{"compound": "hexagonal rubidium ytterbium selenide RbYbSe2", "space_group": "P6_3/mmc", "method": "GGA-PBEsol", "calculated density [g cm⁻³]": 6.045, "⟨dNN⟩ [angstrom]": 2.956, "a-axis length [angstrom]": 4.101, "cell length c [angstrom]": 15.71, "⟨dNN⟩ (Rb site, 6-fold coordination) [angstrom]": 3.371}
{"compound": "trigonal zinc platinum fluoride ZnPtF6", "space_group": "P-31c", "observed": "ZnPtF6 (LiSbF6 type, R-3): density = 6.31 g/cm³ (powder)", "method": "GGA-PBEsol", "calculated density [g cm⁻³]": 6.351, "⟨dNN⟩ [angstrom]": 1.957, "a-axis length [angstrom]": 4.937, "cell length c [angstrom]": 9.277, "⟨dNN⟩ (Pt site, 6-fold coordination) [angstrom]": 1.947}
{"compound": "hexagonal WO3 (tungsten trioxide)", "space_group": "P6_322", "observed": "WO3 (P21/c): density = 7.16 g/cm³ (crystalline, approximate)", "method": "r²SCAN", "calculated density [g cm⁻³]": 8.093, "⟨dNN⟩ [angstrom]": 1.914, "a-axis length [angstrom]": 4.926, "cell length c [angstrom]": 4.527, "⟨dNN⟩ (W site, 6-fold coordination) [angstrom]": 1.914}
{"compound": "monoclinic Mn-Fe-Co-Ni compound Mn3Fe3Co2Ni4", "space_group": "P2/m", "method": "GGA-PBEsol", "calculated density [g cm⁻³]": 8.384, "⟨dNN⟩ [angstrom]": 2.426, "a-axis length [angstrom]": 6.633, "lattice constant b [angstrom]": 2.729, "cell length c [angstrom]": 8.191, "β (conventional cell) [°]": 113.8}
{"compound": "WNb2Cr2N5", "space_group": "Imm2", "method": "GGA-PBEsol", "calculated density [g cm⁻³]": 9.391, "⟨dNN⟩ [angstrom]": 2.087, "a-axis length [angstrom]": 2.991, "lattice constant b [angstrom]": 4.200, "cell length c [angstrom]": 15.30, "⟨dNN⟩ (W site, 6-fold coordination) [angstrom]": 2.157}
{"compound": "L12 PdCu3", "space_group": "Pm-3m", "system": "ε_[110] = +1.5%, uniaxial", "method": "r²SCAN", "calculated density [g cm⁻³]": 9.877, "⟨dNN⟩ [angstrom]": 2.597, "minimum distance from Pd to its nearest neighbors [angstrom]": 2.597, "d_max from Pd to its first coordination shell [angstrom]": 2.639, "average lateral strain [%]": -0.515}
{"compound": "orthorhombic Hg2SnSiAs4", "space_group": "Ama2", "method": "GGA-PBEsol", "calculated density [g cm⁻³]": 6.646, "⟨dNN⟩ [angstrom]": 2.489, "a-axis length [angstrom]": 8.502, "lattice constant b [angstrom]": 8.436, "cell length c [angstrom]": 11.81}
{"compound": "Nb3Cr", "space_group": "Immm", "method": "r²SCAN", "calculated density [g cm⁻³]": 8.366, "⟨dNN⟩ [angstrom]": 2.690, "a-axis length [angstrom]": 3.180, "lattice constant b [angstrom]": 4.557, "cell length c [angstrom]": 9.059, "d_min(Cr–any atom) [angstrom]": 2.660}